First-principles data

When Y4Co3Ga (Pmm2) is calculated with HSEsol, the density of electronic states g(E) within roughly 0.4 eV on either side of the Fermi level is 0.586 states/eV per atom, the spin polarization ratio near the Fermi energy is -17.40 % and the largest atomic spin magnetic moment is 1.701 Bohr magnetons.

We ran HSE03 on Zn substituting for Cu in Ta2CuAl5 (P4/mmm) (1 in 4) and found that its density of electronic states g(E) within roughly 0.4 eV on either side of the Fermi level is 0.362 states/eV per atom.

When a neutral Sr-on-La antisite (site 2 of 3) in SrLa3Au4 (P4/mmm) (32-atom cell) is calculated with r2SCAN+SOC, the density of electronic states g(E) within roughly 0.4 eV on either side of the Fermi level is 0.706 states/eV per atom.

When orthorhombic Y4PdS2 (No. 63) is calculated with HISS, the density of electronic states g(E) within roughly 0.4 eV on either side of the Fermi level is 0.457 states/eV per atom.

When a neutral copper-on-palladium antisite defect (next to 11 Cu and 1 Pd) in orthorhombic Pd3Cu13 (No. 38) (calculated in a cell of 32 atoms) is calculated with DFT (PBEsol), the density of electronic states g(E) within roughly 0.4 eV on either side of the Fermi level is 0.310 states/eV per atom.

When a niobium-for-zirconium substitution (8-fold site) in hexagonal Zr5Pt3 (No. 193) (1/20 substitution) is calculated with hybrid DFT (HSE06), the density of electronic states g(E) within roughly 0.4 eV on either side of the Fermi level is 0.619 states/eV per atom.

We ran HSE12 on a neutral antimony vacancy in cubic BaOs4Sb12 (No. 204) (calculated in a cell of 34 atoms) and found that its density of electronic states g(E) within roughly 0.4 eV on either side of the Fermi level is 0.383 states/eV per atom.

We ran DFT (r2SCAN) on a neutral titanium-on-tantalum antisite defect (site 1 of 3) in trigonal Ta3TiV2C6 (No. 156) (calculated in a cell of 48 atoms) and found that its density of electronic states g(E) within roughly 0.4 eV on either side of the Fermi level is 0.381 states/eV per atom.

We ran BEEF-vdW on cubic Mn4RhAu3Sb4 (No. 215) and found that its density of electronic states g(E) within roughly 0.4 eV on either side of the Fermi level is 0.252 states/eV per atom, its largest atomic spin magnetic moment is 4.142 Bohr magnetons, its magnetocrystalline anisotropy energy (MAE, easy axis positive) is 0.000 meV/atom, its magnetocrystalline anisotropy energy density (positive for an easy axis) is 0.000 MJ/m³, its μ_orb of the most magnetic element is 0.025 Bohr magnetons and its ΔE_mix vs. F-43m MnRhSb and F-43m MnAuSb is -47.12 meV/atom.

When MnNi5Al2 (I4/mmm) is calculated with DFT (LDA), the density of electronic states g(E) within roughly 0.4 eV on either side of the Fermi level is 0.737 states/eV per atom, the spin polarization ratio near the Fermi energy is 9.22 % and the largest atomic spin magnetic moment is 3.236 Bohr magnetons.

We ran r2SCAN+rVV10 on a neutral Pd vacancy (site 2 of 5) in MnPd14Cu (P4/mmm) (32-atom cell) and found that its density of electronic states g(E) within roughly 0.4 eV on either side of the Fermi level is 1.074 states/eV per atom, its spin polarization ratio near the Fermi energy is -16.20 %, its cell spin magnetic moment is 16.31 Bohr magnetons and its largest atomic spin magnetic moment is 4.268 Bohr magnetons.

When tetragonal Nb4Mo4O19N (No. 107) is calculated with DFT (r2SCAN), the density of electronic states g(E) within roughly 0.4 eV on either side of the Fermi level is 0.272 states/eV per atom.

When a neutral aluminum-on-copper antisite defect in trigonal AgCuAl4 (No. 156) (calculated in a cell of 24 atoms) is calculated with DFT (LDA), the density of electronic states g(E) within roughly 0.4 eV on either side of the Fermi level is 0.301 states/eV per atom.

We ran hybrid DFT (HSE06) on orthorhombic CeCoSi2 (No. 63) and found that its density of electronic states g(E) within roughly 0.4 eV on either side of the Fermi level is 0.539 states/eV per atom.

We ran DFT (r2SCAN) on a zirconium-for-vanadium substitution (15-fold site) in rhombohedral V6Cr7 (No. 166) (1/24 substitution) and found that its density of electronic states g(E) within roughly 0.4 eV on either side of the Fermi level is 0.978 states/eV per atom.

We ran DFT (PBEsol) on a neutral indium vacancy (4-fold site) in rhombohedral MgSnIn4Se8 (No. 160) (calculated in a cell of 28 atoms) and found that its density of electronic states g(E) within roughly 0.4 eV on either side of the Fermi level is 0.111 states/eV per atom.